Calculations on GeP4SnZn2 (space group #82) with DFT-r2SCAN yield an elastic constant C11 of 122 GPa, an elastic constant C12 of 55.4 GPa, an elastic constant C13 of 57.2 GPa, an elastic constant C33 of 124 GPa, an elastic constant C44 of 63.0 GPa and an elastic constant C66 of 62.0 GPa.
Calculations on ZnGa4As4S (space group R3m) with DFT-r2SCAN yield an elastic constant C11 of 142 GPa, an elastic constant C12 of 42.5 GPa, an elastic constant C13 of 33.9 GPa, an elastic constant C33 of 150 GPa, an elastic constant C44 of 39.2 GPa and an elastic constant C14 of -12.5 GPa.
Calculations on Ba5O2P2 (space group #46) with r2SCAN+rVV10 and r2SCAN yield an elastic constant C11 of 64.8 GPa, an elastic constant C12 of 38.4 GPa, an elastic constant C13 of 32.1 GPa, an elastic constant C22 of 65.6 GPa, an elastic constant C23 of 34.3 GPa and an elastic constant C33 of 63.6 GPa.
With r2SCAN+rVV10 and r2SCAN, we obtain for As2CaSr (space group #189) an elastic constant C11 of 86.0 GPa, an elastic constant C12 of 33.1 GPa, an elastic constant C13 of 26.2 GPa, an elastic constant C33 of 91.5 GPa and an elastic constant C44 of 31.8 GPa.
With DFT-r2SCAN, we obtain for AlGaMgO4 (space group #91) an elastic constant C11 of 349 GPa, an elastic constant C12 of 75.5 GPa, an elastic constant C13 of 156 GPa, an elastic constant C33 of 267 GPa, an elastic constant C44 of 137 GPa and an elastic constant C66 of 56.4 GPa.
Calculations on B5F3O7Sr (space group #36) with DFT-r2SCAN yield an elastic constant C11 of 201 GPa, an elastic constant C12 of 3.4 GPa, an elastic constant C13 of 11.3 GPa, an elastic constant C22 of 86.1 GPa, an elastic constant C23 of 7.1 GPa and an elastic constant C33 of 59.7 GPa.
Calculations on Al2MgO6Ti (space group #146) with DFT-r2SCAN yield an elastic constant C11 of 409 GPa, an elastic constant C12 of 170 GPa, an elastic constant C13 of 112 GPa, an elastic constant C33 of 368 GPa, an elastic constant C44 of 110 GPa and an elastic constant C14 of 21.6 GPa.
Calculations on Li7NbO6 (space group R3) with DFT-r2SCAN yield an elastic constant C11 of 170 GPa, an elastic constant C12 of 63.0 GPa, an elastic constant C13 of 65.7 GPa, an elastic constant C33 of 190 GPa, an elastic constant C44 of 79.8 GPa and an elastic constant C14 of 9.5 GPa.
Calculations on CoAl2Cr3S8 (space group R3m) with r2SCAN and HSE06 yield an elastic constant C11 of 167 GPa, an elastic constant C12 of 61.2 GPa, an elastic constant C13 of 56.8 GPa, an elastic constant C33 of 180 GPa, an elastic constant C44 of 36.2 GPa and an elastic constant C14 of 8.2 GPa.
With DFT-r2SCAN, we obtain for O3SZn4 (space group #121) an elastic constant C11 of 159 GPa, an elastic constant C12 of 113 GPa, an elastic constant C13 of 113 GPa, an elastic constant C33 of 147 GPa, an elastic constant C44 of 60.9 GPa and an elastic constant C66 of 61.0 GPa.
Calculations on Ba2TmInSe5 (space group Cmc21) with r2SCAN+rVV10 and r2SCAN yield an elastic constant C11 of 90.9 GPa, an elastic constant C12 of 23.4 GPa, an elastic constant C13 of 32.6 GPa, an elastic constant C22 of 55.8 GPa, an elastic constant C23 of 28.5 GPa and an elastic constant C33 of 63.3 GPa.
With DFT-r2SCAN, we obtain for BaGa2Mg2N4 (space group #8) an elastic constant C46 of -2.5 GPa.
Calculations on Ag3Ga3SiSe8 (space group P-4) with r2SCAN+rVV10 and r2SCAN yield an elastic constant C11 of 69.9 GPa, an elastic constant C12 of 38.2 GPa, an elastic constant C13 of 44.8 GPa, an elastic constant C33 of 60.0 GPa, an elastic constant C44 of 19.9 GPa and an elastic constant C66 of 22.7 GPa.
With r2SCAN+rVV10 and r2SCAN, we obtain for Ag2Al2TeSe3 (space group C2) an elastic constant C46 of -2.6 GPa.
With r2SCAN+rVV10 and r2SCAN, we obtain for MgCdSe2 (space group P3m1) an elastic constant C11 of 73.6 GPa, an elastic constant C12 of 44.7 GPa, an elastic constant C13 of 37.8 GPa, an elastic constant C33 of 81.3 GPa, an elastic constant C44 of 13.2 GPa and an elastic constant C14 of -0.1 GPa.
With r2SCAN+rVV10 and r2SCAN, we obtain for AgGeInS4 (space group #82) an elastic constant C16 of -0.2 GPa.
With r2SCAN+rVV10 and r2SCAN, we obtain for MgInAlSe4 (space group I-4) an elastic constant C11 of 50.1 GPa, an elastic constant C12 of 23.2 GPa, an elastic constant C13 of 32.2 GPa, an elastic constant C33 of 49.6 GPa, an elastic constant C44 of 28.2 GPa and an elastic constant C66 of 21.9 GPa.
Calculations on Ca11Mn2N10 (space group #8) with r2SCAN and HSE06 yield an elastic constant C11 of 124 GPa, an elastic constant C12 of 27.7 GPa, an elastic constant C13 of 33.3 GPa, an elastic constant C22 of 112 GPa, an elastic constant C23 of 37.8 GPa and an elastic constant C33 of 124 GPa.
With r2SCAN+U and PBEsol+U, we obtain for BaMoO3 (space group #20) an elastic constant C44 of 45.2 GPa, an elastic constant C55 of 39.6 GPa and an elastic constant C66 of 58.2 GPa.
With r2SCAN+rVV10 and r2SCAN, we obtain for Ba3SnS4 (space group Pmm2) an elastic constant C11 of 73.2 GPa, an elastic constant C12 of 27.3 GPa, an elastic constant C13 of 45.4 GPa, an elastic constant C22 of 52.2 GPa, an elastic constant C23 of 11.6 GPa and an elastic constant C33 of 72.1 GPa.
With r2SCAN+rVV10 and r2SCAN, we obtain for AsSe2 (space group #5) an elastic constant C46 of -3.7 GPa.
Calculations on CoIrLaO6 (space group #149) with r2SCAN+U and HSE06 yield an elastic constant C11 of 246 GPa, an elastic constant C12 of 128 GPa, an elastic constant C13 of 108 GPa, an elastic constant C33 of 190 GPa, an elastic constant C44 of 55.5 GPa and an elastic constant C15 of -22.3 GPa.
Calculations on LaMg2N4V (space group #31) with DFT-r2SCAN yield an elastic constant C11 of 189 GPa, an elastic constant C12 of 114 GPa, an elastic constant C13 of 106 GPa, an elastic constant C22 of 147 GPa, an elastic constant C23 of 74.4 GPa and an elastic constant C33 of 209 GPa.
With DFT-r2SCAN, we obtain for GaAl(PO4)2 (space group C2) an elastic constant C46 of -0.1 GPa.